clean Ta(110) surface, surface Ta atom (bonded to 2 H and 10 Ta, and to C and Si of the adsorbate; 0.2 Å above the adsorbate-free surface's top heavy atom) beside the adsorbed product of the step SiHMe3 → SiMe3* + H*, θ = 0.81 nm⁻² by RPBE ΔSCF on r2SCAN+rVV10 geometries (remark: its lab check passed, but had no case like this; the product may have lower forms) -> Ta 4f7/2 BE (vs. EF, one-point calibration to experiment) 22.25 eV, Ta 4f7/2 chemical shift referenced to the substrate's own Ta 4f7/2 line 0.68 eV
bare cubic TaN(100), distorted, surface Ta atom (bonded to 5 N, and to F of the adsorbate; 0.5 Å below the adsorbate-free surface's top heavy atom) beside reacted CF (split into C (on N and Ta) and F (on Ta)), coverage 0.65 per nm² by r2SCAN ΔSCF on r2SCAN+rVV10 geometries (remark: its lab check passed, but had no case like this; the thin slab distorts; the surface is metastable, as it has a lower form; the slab is probably too thin, so it may be 0.4 eV off; its calibration, in a metal, may not carry over; other products may be lower) -> Ta 4f7/2 BE (vs. EF, one-point calibration to experiment) 24.39 eV